At the MACE-MPA-0 (machine-learned potential) level, NiAs-type NiBi (P63/mmc) shows a volume of 20 Å³ per atom.
According to rev-vdW-DF2, a sheet of MoTe2 (two layers, parallel, Te over a hollow) has a theoretical band gap of 1.0 eV.
According to PET-OMAD-S (machine-learned potential), V₄C₂AsP (P6̄m2, No. 187) (superlattice period 1 + 1) has a shear modulus (Hill average) of 132.9 GPa, a Young's modulus (Hill average) of 329.4 GPa, a highest zone-centre vibration of the computed cell of 660.5 cm⁻¹, a Poisson's ratio (Hill average) of 0.239, a longitudinal speed of sound in a polycrystal of 7.901 km/s and a transverse speed of sound in a polycrystal of 4.626 km/s.
At the r2SCAN+D3(BJ) level, an isolated sheet of cobalt(IV) oxide (CoO₂) (bilayer, 0° twist, O over deeper-lying O) shows a net magnetic moment of 0.3 μB per atom.
According to PET-OMat-S (machine-learned potential), ordered Ta₀.₅Nb₀.₅P (Imm2, No. 44) has a formation energy of -1.0 eV per atom.
At the LDA level, ordered GeSSe₀.₇₅Te₀.₂₅ (P3m1, No. 156) shows a formation energy of -0.2 eV per atom.
According to PBEsol, MnCoRu2O6 (R3) (1 + 1 superlattice) (remark: not the ground state) has a density of states within about 0.4 eV of the Fermi level of 0.811 states/eV per atom, a spin polarisation near the Fermi level of -5.33 % and a largest spin moment on one atom of 2.768 μB.
According to PET-OMat-S (machine-learned potential), SnMoNi₆ (Pmm2, No. 25) (superlattice period 1 + 1) has a shear modulus (Hill average) of 69.29 GPa, a Young's modulus (Hill average) of 185.7 GPa, a highest zone-centre vibration of the computed cell of 266.8 cm⁻¹, a Poisson's ratio (Hill average) of 0.340, a longitudinal speed of sound in a polycrystal of 5.475 km/s and a transverse speed of sound in a polycrystal of 2.697 km/s.